Simulation summary

When the La_Hf–P_Si center in hafnon (hafnium orthosilicate) (charge -1, spin 1/2, about C1 symmetry, nucleus: O with 1 P at 1.68 Å and 2 Hf at 2.11 to 2.18 Å, 1.68 Å from the atom with the most spin) is calculated with HSE06 (remark: this charge is never the stable one), the principal component of A(¹⁷O) with the smallest absolute value is -103 MHz, the ¹⁷O A-tensor eigenvalue of intermediate magnitude is -105 MHz, the principal component of A(¹⁷O) with the largest absolute value is -179 MHz and the core-polarisation term of the isotropic ¹⁷O HFCC is 18.8 MHz. We ran r2SCAN on Au on Sn's site in rutile SnO2 (P42/mnm) (net spin 1 μB at charge 0 and 2 μB at charge -1) (remark: the spin is unsure; one charge would lose its carrier to a band; such values missed their lab check) and found that its structural relaxation energy of the q = 0 state from the atomic positions of the q = -1 state is 0.87 eV, its Huang–Rhys S of the final charge state 0 after a vertical transition at the geometry of charge state -1 is 16, its effective harmonic phonon energy of the q = 0 potential energy curve in the 0/-1 configuration coordinate diagram is 46 meV, its effective harmonic phonon energy of the q = -1 potential energy curve in the 0/-1 configuration coordinate diagram is 44 meV and its emission bandwidth at 0 K for hole capture by a center of charge -1 is 0.46 eV. We ran harmonic transition-state theory on optB88-vdW//rev-vdW-DF2 on SiI2OC(CH3)(CHC(CH3)(O))(a) → SiIOC(CH3)(CHC(CH3)(O))(a) + I(a) over NiSi(010) (Ni/Si-terminated, axes b < a < c) (remark: the same calculation in rev-vdW-DF2 missed its lab check on barriers; the barrier may be too low, as DFT didn't follow the whole path) and found that its log10(kf/s⁻¹) at 200 °C is 10.5, its log10(kf/s⁻¹) at 300 °C is 10.8, its log10(kf/s⁻¹) at 400 °C is 11.1 and its log10 of the reverse rate coefficient in s⁻¹ per surface site at 300 °C, for unit coverages of the reacting species is 5.2. When MoOCl4(a) → MoOCl3(a) + Cl(a) on Si-terminated t-MoSi2(112) predosed to a coverage of 7.3 H atoms/nm² (periodic surface cell of 1.24 square nanometres) is calculated with optB88-vdW//rev-vdW-DF2 (remark: the same calculation in rev-vdW-DF2 missed its lab check on clean surfaces' barriers; the saddle has no imaginary mode on a rigid slab; the surface itself rearranges; the layer rearranges into a higher form than its reference, and a lower one may exist), the ETS(covered) − ETS(clean), both relative to the gas phase is 0.74 eV. When a Pca21 HfO2(001) capacitor with LaO-terminated LaNiO3(001) electrodes under short-circuit boundary conditions (thickness 8 cation planes, electrode cubic perovskite LaNiO3 matched to the film lattice, ideal abrupt monodomain model, polarization measured from the cubic fluorite reference) is calculated with PBEsol on r2SCAN+rVV10 geometries (remark: the same calculation in HSE06 missed its lab check; the electrode is strained by up to 6.6%; an electrode reconstructed), the electron barrier Φe at the interface with negative bound polarization charge is 3.02 eV, the Φn (P pointing toward the interface) is 2.71 eV, the φBp at the interface where P points from the electrode into the film is 1.32 eV and the hole barrier Φh at the interface with positive bound polarization charge is 1.63 eV. When Se on Si's site next to interstitial Ni in diamond cubic Si (Fd-3m) (charge 0, atom: Se with 4 Si at 2.48 to 2.65 Å, part of the defect) is calculated with r2SCAN ΔSCF (remark: such values missed their lab check, which had only other elements; one k-point can split like atoms by about 0.3 eV), the initial-state contribution to the Se 3d core-level shift relative to substitutional Se on the Si site in charge state 0 is -0.09 eV. When silicon and tin co-doped ZrO2, antipolar orthorhombic phase (Pbca), at 6.25% and 6.25% of cation sites, respectively (cell and ions relaxed to zero stress, single Zr28Si2Sn2O64 SQS cell) is calculated with PBEsol (remark: not checked against measurements; the monoclinic phase is strongly distorted; a more distorted form of the stress-free monoclinic phase is lower), the energy above the monoclinic phase is 61.5 meV per formula unit. We ran HSE06 on chlorine hopping between interstitial positions in θ-aluminum oxide (path: the lowest for long-range travel along one line, charge +1) (remark: a rival form or path lies close; not checked against measurements) and found that its migration volume (positive if pressure raises the barrier) is -1.3 Å^3, its rate of change of the diffusion barrier with equibiaxial tensile strain in the (001) plane is 40 meV/% and its change in migration barrier per unit tensile strain, uniaxial stress along [100] is -87 meV/%.